Computed values

| crystal | case | functional | remark | result |
|---|---|---|---|---|
| fcc Cu(111)/Cu(111) interface with 12 × 10¹⁴ S atoms/cm² between the two sides | stack order bottom → top, close-packed atomic rows parallel, both electrodes aligned | r2SCAN + Landauer transport | this method missed its lab check on sharp joins of pure metals; an idealized interface | RA 4.55 fΩ m²; mean probability of electron backscattering at the interface 83.6 %; areal Landauer conductance 0.1835 ×10¹⁵ S/m² |
| slab of Si(111) whose top-layer atoms are each capped with one H | etch step (*Si)SiH2(OH) + HCl(g) → *SiH + SiH2Cl(OH)(g) (HCl breaking the last Si-Si back bond), in-plane cell area of 1.15 nm² | r2SCAN+rVV10 | its k-points omit Γ, so the gap may be too wide | slab HOMO energy vs. vacuum before the reaction step -5.25 eV; pre-reaction lowest unoccupied energy level of the slab with respect to vacuum -3.82 eV; E$_{HOMO}$ − E$_{vac}$ of the slab (after the step, any gaseous product desorbed) -5.05 eV |
| elementary step CH$_2$CH* → CH$_2$* + CH* on Al$_3$Sc(111) with mixed Al/Sc termination | - | r2SCAN+rVV10//rev-vdW-DF2 | not checked against measurements | reaction energy relative to isolated adsorbed species, without coadsorbate interactions -0.48 eV |
| clean monoclinic HfO$_2$(-111) | ordered monolayer of the alcohol C8H18O (R-OH → RO* + H*, R = octyl, H* on a surface anion), 4.58 molecules/nm², 2 per cell | BEEF-vdW on rev-vdW-DF2 geometries | this kind of calculation missed its lab check; such changes were mostly too negative; protons moved, so the layer isn't quite the equation's product | vacuum level shift ΔE$_{vac}$ on coating, excluding band bending -1.42 eV |